- weberite-type Ho3TaO7: GW (G₀W₀@r2SCAN) (remark: 4f levels left out) calculated least direct gap 5.98 eV, quasiparticle weight at valence top 0.77, quasiparticle weight at conduction bottom 0.81, calculated band gap with spin-orbit coupling 5.67 eV, calculated least direct gap with spin-orbit coupling 5.88 eV
- Rb4CuAuAs2 (C2/m): r2SCAN+rVV10 calculated least direct gap 1.28 eV, calculated band gap with spin-orbit coupling 1.23 eV
- orthorhombic Np2OF8 (Immm, no. 71): r2SCAN+rVV10 calculated least direct gap 1.31 eV, calculated band gap with spin-orbit coupling 1.10 eV
- Li2Tl2GeTe4 (Fmm2): HSE06 calculated least direct gap 1.01 eV, calculated band gap with spin-orbit coupling 0.80 eV, calculated least direct gap with spin-orbit coupling 0.83 eV
- monoclinic Ag2HgGeTe3Se (Cm, no. 8): HSE06 calculated least direct gap 0.52 eV, calculated band gap with spin-orbit coupling 0.36 eV, calculated least direct gap with spin-orbit coupling 0.36 eV
- Tl2Cu2PuS4 (C2/m): HSE06 calculated least direct gap 1.09 eV
- monoclinic Cu2CdSiSeS3 (Cm, no. 8): HSE06 calculated least direct gap 2.09 eV, calculated band gap with spin-orbit coupling 2.09 eV
- monoclinic ZrF4 (P21/c, no. 14): GW (G₀W₀@r2SCAN) calculated least direct gap 9.65 eV, quasiparticle weight at valence top 0.78, quasiparticle weight at conduction bottom 0.83, calculated band gap with spin-orbit coupling 9.61 eV, calculated least direct gap with spin-orbit coupling 9.65 eV
- orthorhombic La4AcN5 (Immm, no. 71): HSE06 calculated least direct gap 0.62 eV, calculated band gap with spin-orbit coupling 0.47 eV, calculated least direct gap with spin-orbit coupling 0.47 eV
- monoclinic Rb2NpF7 (C2/c, no. 15): HSE06 calculated least direct gap 3.32 eV
- monoclinic Rb3KTl2Cl6 (C2/m, no. 12): HSE06 calculated least direct gap 4.91 eV, calculated band gap with spin-orbit coupling 4.70 eV, calculated least direct gap with spin-orbit coupling 4.70 eV
- monoclinic Na3Sc2(PO4)3 (Cc, no. 9): HSE06 calculated least direct gap 6.84 eV, calculated band gap with spin-orbit coupling 6.84 eV
- monoclinic Na2Y2ZrSe6 (C2/m, no. 12): HSE06 calculated least direct gap 2.61 eV, calculated band gap with spin-orbit coupling 1.95 eV, calculated least direct gap with spin-orbit coupling 2.59 eV
- triclinic C10H9BrO2 (P-1, no. 2): HSE06 calculated least direct gap 2.89 eV, calculated band gap with spin-orbit coupling 2.81 eV
- triclinic RbFe2AuCl8 (P-1, no. 2): HSE06 calculated least direct gap 2.72 eV, calculated band gap with spin-orbit coupling 2.54 eV
- monoclinic AuRhS2 (P2/c, no. 13): r2SCAN calculated least direct gap 0.42 eV, calculated band gap with spin-orbit coupling 0.37 eV
- orthorhombic Ba(BrO3)2 (Fdd2, no. 43): r2SCAN calculated least direct gap 5.09 eV
- monoclinic RbBaInP2 (C2/m, no. 12): r2SCAN+rVV10 calculated least direct gap 0.68 eV
- trigonal SrCoRuO6 (P312, no. 149): HSE06 calculated least direct gap 1.46 eV
- tetragonal Na5Er4Si4O16F (I-4, no. 82): HSE06 (remark: 4f levels left out) calculated least direct gap 6.79 eV
- monoclinic Cs2SiTeSeS (C2/m, no. 12): HSE06 calculated least direct gap 3.14 eV, calculated band gap with spin-orbit coupling 2.93 eV, calculated least direct gap with spin-orbit coupling 3.05 eV
- Mg2CrBr6 (C2/m): HSE06 calculated least direct gap 2.49 eV
- monoclinic Li2CePuS4 (P2/m, no. 10): HSE06 calculated least direct gap 2.02 eV
- rhombohedral CsK2PuF6 (R3, no. 146): HSE06 calculated least direct gap 3.52 eV